Computed values

* AgSn$_2$Sr [Cmcm, No. 63]: r²SCAN DOS(E$_F$) (with SOC) 0.30 per eV per atom
* La$_7$NiPt$_4$ [Cm, No. 8]: r²SCAN DOS(E$_F$) (with SOC) 0.79 per eV per atom, atomisation energy per atom including spin-orbit effects 5.22 eV atom⁻¹
* Ag$_3$Ba$_2$CuSb$_4$ [P$\bar{4}$m2, No. 115]: r²SCAN+rVV10 DOS(E$_F$) (with SOC) 0.32 per eV per atom
* Bi$_2$CuSe$_5$Sn [Cmc2$_1$, No. 36]: r²SCAN+rVV10 DOS(E$_F$) (with SOC) 0.29 per eV per atom
* Ag$_3$Al$_4$Ca$_2$Sn [P$\bar{4}$m2, No. 115]: r²SCAN DOS(E$_F$) (with SOC) 0.36 per eV per atom
* C$_2$GeSnV$_4$ [P$\bar{6}$m2, No. 187]: r²SCAN DOS(E$_F$) (with SOC) 0.59 per eV per atom
* Au$_3$Rh$_2$Zn$_4$ [P$\bar{3}$m1, No. 164]: r²SCAN DOS(E$_F$) (with SOC) 0.24 per eV per atom
* Co₂IrRuTa₂Zn₂ [P4̄m2]: r²SCAN DOS(E$_F$) (with SOC) 0.28 per eV per atom, atomisation energy per atom including spin-orbit effects 5.34 eV atom⁻¹
* Pb$_4$Pu$_5$ [P6$_3$/mcm, No. 193]: r²SCAN DOS(E$_F$) (with SOC) 1.22 per eV per atom
* Ba$_4$GeSb$_4$ [P4$_2$/nmc, No. 137]: r²SCAN+rVV10 DOS(E$_F$) (with SOC) 0.05 per eV per atom
* filled skutterudite Fe$_4$LaSb$_{12}$: r²SCAN DOS(E$_F$) (with SOC) 0.24 per eV per atom
* Ta2V4Si3C3 [C2/c]: r²SCAN DOS(E$_F$) (with SOC) 0.54 per eV per atom, atomisation energy per atom including spin-orbit effects 6.44 eV atom⁻¹
* AmCsScSe$_5$ [Cmcm, No. 63]: r²SCAN+rVV10 DOS(E$_F$) (with SOC) 0.46 per eV per atom
* CaGaInPt [C2/m, No. 12]: r²SCAN DOS(E$_F$) (with SOC) 0.39 per eV per atom
* CaGePt$_2$Si [P4/nmm, No. 129]: r²SCAN DOS(E$_F$) (with SOC) 0.45 per eV per atom
* Au$_{14}$CrGe [Amm2, No. 38]: r²SCAN DOS(E$_F$) (with SOC) 0.34 per eV per atom
* CsPtUTe3 [Cmcm]: r²SCAN+rVV10 DOS(E$_F$) (with SOC) 0.41 per eV per atom
* MgTiCoPt [F-43m]: r²SCAN DOS(E$_F$) (with SOC) 0.35 per eV per atom, atomisation energy per atom including spin-orbit effects 4.65 eV atom⁻¹
* Cu$_4$Sn$_4$Sr$_3$ [Immm, No. 71]: r²SCAN DOS(E$_F$) (with SOC) 0.39 per eV per atom
* Ba$_2$GaIn$_4$Sn$_3$ [P$\bar{4}$m2, No. 115]: r²SCAN DOS(E$_F$) (with SOC) 0.28 per eV per atom
* Co$_2$H$_6$HfTa [Amm2, No. 38]: r²SCAN DOS(E$_F$) (with SOC) 0.23 per eV per atom, atomisation energy per atom including spin-orbit effects 3.91 eV atom⁻¹
* BaPd$_6$Sb$_4$ [P$\bar{6}$m2, No. 187]: r²SCAN DOS(E$_F$) (with SOC) 0.43 per eV per atom
* CuSn$_2$V [P4/nmm, No. 129]: r²SCAN DOS(E$_F$) (with SOC) 0.47 per eV per atom
* As$_4$SbSn$_3$ [Cmmm, No. 65]: r²SCAN DOS(E$_F$) (with SOC) 0.38 per eV per atom
* Pt$_2$Si$_2$Tm [I4/mmm, No. 139]: r²SCAN DOS(E$_F$) (with SOC) 0.51 per eV per atom
* Na4Bi3MnS8 [R-3m]: r²SCAN DOS(E$_F$) (with SOC) 0.24 per eV per atom
* AcS [Fm-3m]: r²SCAN+rVV10 DOS(E$_F$) (with SOC) 0.54 per eV per atom
* CaGe$_2$IrY [C2/m, No. 12]: r²SCAN DOS(E$_F$) (with SOC) 0.37 per eV per atom
* Cu$_4$IrSc$_5$ [P4/mmm, No. 123]: r²SCAN DOS(E$_F$) (with SOC) 0.59 per eV per atom, atomisation energy per atom including spin-orbit effects 4.64 eV atom⁻¹
* Ta2Pd3 [I4/mmm]: r²SCAN DOS(E$_F$) (with SOC) 0.60 per eV per atom
* Sc6ZnSb2 [P-62m]: r²SCAN DOS(E$_F$) (with SOC) 0.53 per eV per atom
* TaNbGaC [P63mc]: r²SCAN DOS(E$_F$) (with SOC) 0.41 per eV per atom